Compound  Case  Functional  Remark  Result
hydrogen-passivated Ge(100)-2×1 surface with one hydrogen atom on each dimer atom  etch step (*Ge)2(*GeH)GeF + HCl(g) → (*Ge)2GeClF + *GeH2 (HCl breaking the Ge-Ge dimer bond), simulation box with 1.28 nm² in-plane area  r2SCAN+rVV10  -  change in the slab's outward dipole per simulation cell on going from the unreacted surface to the saddle point 0.05 e Å; transition-state Hirshfeld charge of the reacting chlorine atom -0.04 e; transition-state Hirshfeld charge of the reacting hydrogen atom 0.03 e; dipole change Δμ per cell along the outward surface normal (adsorbed-product state minus starting surface) 0.00 e Å
Zr-doped o-HfO2 (Pca2₁) at 25% of the cation sites, with the dopants layered in successive adjacent cation planes perpendicular to a  mechanically free Hf24Zr8O64 cell, single-domain switching, spacer layers turning polar and polar layers nonpolar  r2SCAN+rVV10  not checked against measurements  E_reversed − E_initial (dopants fixed in place) 0.0 meV per formula unit; spontaneous polarization Ps (half the switched charge along c) 53.9 μC cm⁻²